DFT results

PtCdSi (space group F-43m) | PBEsol | formation energy: -0.19 eV/atom
GaAl2PAs2 (space group P3m1), +2% biaxial strain in the (0001) plane, other dimensions held | PBEsol | mean distance to the nearest neighbour: 2.437 Å | shortest distance from P to its first shell of neighbours: 2.381 Å | longest distance from P to its first shell of neighbours: 2.441 Å
Hf2N2O (space group C2/m) | r2SCAN | density: 11.35 g/cm³ | mean distance to the nearest neighbour: 2.114 Å | lattice constant a: 13.59 Å | lattice constant b: 3.239 Å | lattice constant c: 8.124 Å | β of the conventional cell: 100.4 °
AlAsO<sub>4</sub> (aluminum arsenate) (space group I-4), (001) plane strained biaxially by -0.8% | PBE (remark: doubtful) | hole mass (harmonic mean over directions): 5.818 m_e
CdCo<sub>2</sub>SiO<sub>5</sub> (space group P4/nmm) | PBE+U | lattice constant a: 6.675 Å | lattice constant c: 4.734 Å
Sb<sub>2</sub>Te<sub>3</sub> (antimony telluride), freestanding sheet | PBEsol | mean distance to the nearest neighbour: 3.005 Å | height between the outermost atoms: 7.336 Å | lattice constant a: 4.221 Å | mean distance from the Sb site to its 6 nearest neighbours: 3.052 Å
MoSSe (space group P-3m1) | PBE+D3(BJ) | volume: 18.5 Å³/atom
ZrPtS4 (space group P2/c) | PET-OMAD-S+D3(BJ) (machine-learned potential) | shear modulus (Hill average): 22.11 GPa | Young's modulus (Hill average): 57.59 GPa | Poisson's ratio (Hill average): 0.302
Sn<sub>2</sub>SiGeO<sub>8</sub> (space group Pmmm) | r2SCAN | formation energy: -1.97 eV/atom
MoSTe (space group R3m), +1.2% biaxial strain in the (0001) plane | vdW-DF-cx | lowest optical phonon at the zone centre (negative if imaginary): 162.2 cm⁻¹
MoVC (space group P3m1), lattice fixed to that of TaVC | PBE | mean distance to the nearest neighbour: 2.087 Å | mean distance from the Mo site to its 3 nearest neighbours: 2.133 Å
RbOs<sub>2</sub>O<sub>6</sub> (space group Fd-3m), under biaxial strain of -2.25% in the (001) plane, other dimensions fixed | PBEsol | mean distance to the nearest neighbour: 2.021 Å | shortest distance from O to its first shell of neighbours: 1.890 Å | longest distance from O to its first shell of neighbours: 1.897 Å